Simulation summary

| formula | theory | shortest Ru(adsorbate)–Ru(surface) bond length [Å] | shortest adsorbate-to-substrate C–Ru bond distance [Å] | maximum C-C bond length within the adsorbate [Å] | Ru–C bond length in the adsorbate [Å] |
|---|---|---|---|---|---|
| Ru(cyclo[C(C(CH3)2)CHCHC(CH3)CHCH]) adsorbed on Ru(10-11) | rev-vdW-DF2 | 2.31 | 2.16 | 1.53 | 2.12 |